Calculated properties

crystal & symmetry & system & theory & remark & result \\
\hline
TiN(100) (clean surface) & - & surface N atom (bonded to 5 Ti, and to W of the adsorbate; level with the adsorbate-free surface's top heavy atom) beside the adsorbed product of the step W(NtBu)2(NMe2)2 → W(NtBu)2(NMe2)* + NMe2*, surface coverage 0.86 nm⁻² & r2SCAN on r2SCAN+rVV10 geometries & the product may have lower forms & ground-state Bader charge of N -1.81 e; Bader atomic charge q(N) in the core-hole final state, hole charge counted -1.51 e \\
gallium zinc oxide (amorphous, 2 Ga per 1 Zn) & - & Ga atom (bonded to 4 O; 2.24 Å from the defect) at interstitial H (charge -1; as H on metal; nearest metals Ga at 1.7 Å, Zn at 1.8 Å, Ga at 2.2 Å, Zn at 3.0 Å and Ga at 3.1 Å) & HSE06 on r2SCAN geometries & such values missed their lab check; a learned potential made the glass; usually not the lowest form at this charge & NQCC C_Q for Ga-71 -14.6 MHz \\
amorphous In-Ga-Zn oxide (In:Ga:Zn = 1:2:1) & - & O atom (bonded to 1 In and 2 Ga at 1.82 to 2.15 Å), defect-free, quenched sample 7 & LAK on r2SCAN geometries & such values missed their lab check; a learned potential made the glass & ¹⁷O quadrupole coupling constant (C_Q) 5.95 MHz \\
wurtzite GaN & P63mc & Fe on Ga's site next to interstitial F, charge -1, spin 5/2, about Cs symmetry, nucleus: Ga with 4 N at 1.90 to 1.96 Å, 3.2 Å from the atom with the most spin, mean of 2 alike & r2SCAN on HSE06 geometries & - & CQ(⁶⁹Ga) -9.53 MHz; integrated spin magnetization in the atom's Voronoi volume 0.008 electrons \\
amorphous oxide with a metal composition of In:Ga:Zn = 1:3:6 & - & Ga atom (bonded to 4 O; 3.36 Å from the defect) at an O vacancy holding two H (charge +2; as one H on metal and a hydroxyl; the missing O was bonded to 2 Ga and 1 Zn; nearest metals Ga at 1.8 Å, Ga at 1.9 Å, Zn at 2.6 Å, Zn at 3.2 Å and Ga at 3.4 Å) & r²SCAN & not checked against measurements; a learned potential made the glass; without the cell's charged background, about 0.2 eV higher per unit of positive charge; with the core hole its sign may differ & initial-state contribution to the Ga 1s binding energy shift from the average over Ga atoms in the defect-free film 0.69 eV; Ga 1s binding energy shift in the initial-state approximation, relative to the same atom without the defect 0.15 eV \\
gas-phase electron-impact dissociative ionization of SbCl₃·THF to neutral SbCl₂·THF + Cl⁺, with 2 electrons outgoing & - & thf: tetrahydrofuran & CCSD(T)//ωB97X-D3(BJ) & not checked against measurements & Eth (thermochemical, 0 K) 16.34 eV \\
gallium zinc oxide (amorphous, 5 Ga per 1 Zn) & - & Zn atom (bonded to 4 O; 2.34 Å from the defect) at interstitial H (charge +1; as a hydroxyl; nearest metals Ga at 2.3 Å, Zn at 2.3 Å, Ga at 2.7 Å, Ga at 3.0 Å and Ga at 3.6 Å) & HSE06 on r2SCAN geometries & such values missed their lab check; a learned potential made the glass & ⁶⁷Zn NQCC (C_Q) -16.8 MHz \\
Cl diffusion along the coincidence interface between Rh (111) and the Al-terminated (0001) face of α-Al₂O₃ & - & near-coincidence 3:1 cell, rotated through 30°, Al₂O₃ layer under -2.2% and -2.2% in-plane strain & RPBE & the same calculation in r2SCAN missed its lab check; an idealized interface; the cell's two interfaces act on each other across the thin layer & activation energy for diffusion along [1̄01] (including any defect formation energy) 2.01 eV; activation energy for diffusion along [12̄1] (including any defect formation energy) 2.01 eV; activation energy in the easiest direction minus the bulk value -0.59 eV; effective boundary activation energy with segregation, Qgb + E_seg, minus the bulk activation energy (lowest-Q direction) -2.65 eV \\
gas-phase conversion of HfI₄ to Hf(SiHCl₂)I₃ via silylation by SiH₂Cl₂ with release of HI & - & - & transition-state theory with Eckart tunneling on ωB97M-V//ωB97X-D3(BJ) & not checked against measurements & log₁₀ of the rate coefficient in cm³ molecule⁻¹ s⁻¹ at 100 °C in the high-pressure limit -39.2; log₁₀ of the rate coefficient in cm³ molecule⁻¹ s⁻¹ at 200 °C in the high-pressure limit -33.9; log₁₀ of the rate coefficient in cm³ molecule⁻¹ s⁻¹ at 300 °C in the high-pressure limit -30.4; log₁₀ of the rate coefficient in cm³ molecule⁻¹ s⁻¹ at 400 °C in the high-pressure limit -28.0 \\
MoO₂Cl₂ adsorbed on Br-terminated Si(100)-(2×1) with one Br per dimer atom & - & coverage 0.85 per nm², reacted: MoO2Cl2Br (with Br from the surface, on Si) & ωB97M-V//r2SCAN+rVV10 & not checked against measurements; other products may be lower & E_ads for reactive adsorption from the gas phase (negative if exothermic) -0.32 eV \\
Sc-doped tetragonal (P42/nmc) HfO₂ with Sc on 12.5% of cation sites and compensating vacancies on 3.12% of O sites & - & 0% biaxial strain relative to the polar phase's (001) plane, lowest-energy orientation for this phase, one Hf₂₈Sc₄O₆₂ SQS cell & LDA & not checked against measurements; the tetragonal cell is distorted, and is tetragonal only on average & shortest pseudocubic lattice parameter 4.986 Å; middle pseudocubic lattice parameter 5.010 Å; longest pseudocubic axis 5.154 Å \\
freestanding (100)-oriented ZrO₂ thin film 6 cation layers thick, cut from the ferroelectric orthorhombic Pca2_1 phase & - & 1×2 surface cell, polar axis c, bare, 2 Ga on the Zr sublattice and 1 O vacancy per 51 Å² cell, defects in the middle layers & PBEsol on r2SCAN+rVV10 geometries & not checked against measurements; the doped film is only metastable & Ga solution energy with β-Ga₂O₃ as the Ga source and monoclinic ZrO₂ as the sink 0.927 eV per Ga; absolute value of the change in the vacuum potential jump on dopant incorporation 0.62 eV \\
zinc oxide & - & Re_Zn center, spin state with total moment 1 μB for defect charge +4 and 2 μB for defect charge +3 & r²SCAN & an unsure charge correction; one charge would lose its carrier to a band; such values missed their lab check & effective phonon energy ħΩ in charge state +4, along the +4/+3 configuration coordinate 24 meV; lattice relaxation energy in charge state +3, starting from the relaxed structure of charge state +4 0.87 eV; Huang-Rhys parameter for charge state +3, from the relaxed geometry of charge state +4 28; effective phonon energy ħΩ in charge state +3, along the +4/+3 configuration coordinate 26 meV; free-to-bound emission linewidth at 0 K (electron capture in charge state +4) 0.42 eV \\
amorphous oxide with a metal composition of In:Ga:Zn = 2:1:2 & - & Zn atom (bonded to 4 O; 3.78 Å from the defect) at an O vacancy (charge +2; the missing O was bonded to 2 In and 1 Zn; nearest metals In at 2.3 Å, Zn at 2.6 Å, Zn at 2.8 Å, In at 2.9 Å and Zn at 3.2 Å) & HSE06 on r2SCAN geometries & such values missed their lab check; a learned potential made the glass & ⁶⁷Zn NQCC (C_Q) 30.8 MHz \\
SiH2(NHtBu)2 adsorbed on fluorinated bixbyite Y2O3(111), with 3.1 bridging F per nm² & - & 0.52 intact molecules per nm² & rev-vdW-DF2//r2SCAN+rVV10 & not checked against measurements & adsorption energy, defined as E(adsorbate/surface) − E(surface) − E(free adsorbate) -1.72 eV \\
the reactant complex of the gas-phase ligand exchange TiH3I + AlH3 → TiH4 + AlH2I & - & singlet & r2SCAN-D4//ωB97X-D3(BJ) & not checked against measurements & enthalpy relative to the separated reactants at 298 K -196.4 kJ mol⁻¹ \\